compound	space group	method	result
Rb2Ni3S4	P63/mmc	r2SCAN	principal EFG component V_zz at the Rb site 1.20 ×10²¹ V/m²; asymmetry parameter of the electric field gradient at Rb 0.00; Rb quadrupolar coupling magnitude 3.87 MHz; highest nuclear quadrupole resonance frequency of rubidium 1.94 MHz; principal EFG component V_zz at the Ni site -11.6 ×10²¹ V/m²; asymmetry parameter of the electric field gradient at Ni 0.48
monoclinic GaHf2Te4	C2/m	r²SCAN+rVV10	principal EFG component V_zz at the Ga site -0.67 ×10²¹ V/m²; asymmetry parameter of the electric field gradient at Ga 0.06; Ga quadrupolar coupling magnitude 2.75 MHz; highest nuclear quadrupole resonance frequency of gallium 1.38 MHz; principal EFG component V_zz at the Hf site -9.55 ×10²¹ V/m²; asymmetry parameter of the electric field gradient at Hf 0.00
monoclinic Ba4SrIr	C2/m	r2SCAN	principal EFG component V_zz at the Sr site -1.89 ×10²¹ V/m²; asymmetry parameter of the electric field gradient at Sr 0.07; Sr quadrupolar coupling magnitude 13.9 MHz; highest nuclear quadrupole resonance frequency of strontium 2.32 MHz
monoclinic Co2PdTa4Se12	C2/m	r²SCAN+rVV10	principal EFG component V_zz at the Co site -6.25 ×10²¹ V/m²; asymmetry parameter of the electric field gradient at Co 0.33; Co quadrupolar coupling magnitude 63.5 MHz; highest nuclear quadrupole resonance frequency of cobalt 13.4 MHz
rhombohedral Li3Tl2	R-3m	r2SCAN	principal EFG component V_zz at the Tl site -0.55 ×10²¹ V/m²; asymmetry parameter of the electric field gradient at Tl 0.00
tetragonal Ti4Rh5Cu	P4/mmm	r2SCAN	principal EFG component V_zz at the Cu site 2.88 ×10²¹ V/m²; asymmetry parameter of the electric field gradient at Cu 0.00; Cu quadrupolar coupling magnitude 15.3 MHz; highest nuclear quadrupole resonance frequency of copper 7.67 MHz
trigonal KCaInCl6	P-31c	r²SCAN+rVV10	principal EFG component V_zz at the K site -0.179 ×10²¹ V/m²; asymmetry parameter of the electric field gradient at K 0.00; K quadrupolar coupling magnitude 0.261 MHz; highest nuclear quadrupole resonance frequency of potassium 0.131 MHz; principal EFG component V_zz at the Ca site 0.83 ×10²¹ V/m²; asymmetry parameter of the electric field gradient at Ca 0.00
cubic GaTi4Te8	F-43m	r²SCAN+rVV10	principal EFG component V_zz at the Ga site -1.58 ×10²¹ V/m²; asymmetry parameter of the electric field gradient at Ga 0.00; Ga quadrupolar coupling magnitude 6.55 MHz; highest nuclear quadrupole resonance frequency of gallium 3.28 MHz; principal EFG component V_zz at the Ti site -2.64 ×10²¹ V/m²; asymmetry parameter of the electric field gradient at Ti 0.70
TlPaS3	R-3	r²SCAN+rVV10	principal EFG component V_zz at the Tl site 1.81 ×10²¹ V/m²; asymmetry parameter of the electric field gradient at Tl 0.00; principal EFG component V_zz at the Pa site -3.79 ×10²¹ V/m²; asymmetry parameter of the electric field gradient at Pa 0.00; principal EFG component V_zz at the S site -1.45 ×10²¹ V/m²; asymmetry parameter of the electric field gradient at S 0.99
monoclinic Na2YNpSe4	P2/m	r²SCAN+rVV10	principal EFG component V_zz at the Y site 0.93 ×10²¹ V/m²; asymmetry parameter of the electric field gradient at Y 0.03
monoclinic Ba2Ir2Sn2N	C2/m	r2SCAN	principal EFG component V_zz at the N site -1.82 ×10²¹ V/m²; asymmetry parameter of the electric field gradient at N 0.11; N quadrupolar coupling magnitude 0.900 MHz; highest nuclear quadrupole resonance frequency of nitrogen 0.700 MHz
monoclinic Fe2P3Se	Pm	r2SCAN	principal EFG component V_zz at the Se site -14.4 ×10²¹ V/m²; asymmetry parameter of the electric field gradient at Se 0.05
NaCaMn3Si5O14(OH)	P-1	r²SCAN+U	principal EFG component V_zz at the Na site -1.46 ×10²¹ V/m²; asymmetry parameter of the electric field gradient at Na 0.57; Na quadrupolar coupling magnitude 3.67 MHz; highest nuclear quadrupole resonance frequency of sodium 1.93 MHz; principal EFG component V_zz at the Ca site 3.66 ×10²¹ V/m²; asymmetry parameter of the electric field gradient at Ca 0.76
rhombohedral RbAg2BiBr6	R3	r²SCAN+rVV10	principal EFG component V_zz at the Rb site 2.30 ×10²¹ V/m²; asymmetry parameter of the electric field gradient at Rb 0.00; Rb quadrupolar coupling magnitude 7.41 MHz; highest nuclear quadrupole resonance frequency of rubidium 3.71 MHz; principal EFG component V_zz at the Bi site -2.42 ×10²¹ V/m²; asymmetry parameter of the electric field gradient at Bi 0.00
triclinic Ca5AlTi3NbSi5O25	P-1	r2SCAN	principal EFG component V_zz at the Al site -2.80 ×10²¹ V/m²; asymmetry parameter of the electric field gradient at Al 0.34; Al quadrupolar coupling magnitude 9.92 MHz; highest nuclear quadrupole resonance frequency of aluminum 2.91 MHz; principal EFG component V_zz at the Nb site -23.2 ×10²¹ V/m²; asymmetry parameter of the electric field gradient at Nb 0.21
LuCu2Si2	I4/mmm	r2SCAN	principal EFG component V_zz at the Lu site 3.45 ×10²¹ V/m²; asymmetry parameter of the electric field gradient at Lu 0.00; Lu quadrupolar coupling magnitude 291 MHz; highest nuclear quadrupole resonance frequency of lutetium 62.3 MHz; principal EFG component V_zz at the Cu site -1.17 ×10²¹ V/m²; asymmetry parameter of the electric field gradient at Cu 0.00